1. amorphous La2Si2O7, reaction La-O + H2 → La-H + H-O of one molecule with one La-O bond, at one 2.36 Å bond picked for a low transition state and for a low product, with the attacked La bonded to 7 O, and the leaving O to 3 La at angles of 109° and 110° to the bond: transition-state theory on r2SCAN+rVV10 (remark: not checked against measurements; a learned potential made the glass; may be several orders of magnitude too high; the search is unsure in glasses with a metal; includes the molecule's move from another atom, where it may react more easily; the attacked bond doesn't fully break; no tunnelling or back reaction) log10(k/s⁻¹) at 25 °C, with the molecule already next to the bond 8.7
2. Si diffusion into the Nb(110) surface, 1.6 silicon atoms per square nanometre, from its most stable site on the surface to its most stable site 2.15 to 4.3 Å down: r2SCAN+rVV10 + harmonic transition-state theory on rescaled rev-vdW-DF2 geometries and vibrations (remark: not checked against measurements; a lower route may have been missed; the saddle leads to a state with a displaced host atom) common logarithm of the first-order rate constant (s⁻¹) at 200 °C -23.8, common logarithm of the first-order rate constant (s⁻¹) at 300 °C -17.5, common logarithm of the first-order rate constant (s⁻¹) at 400 °C -13.0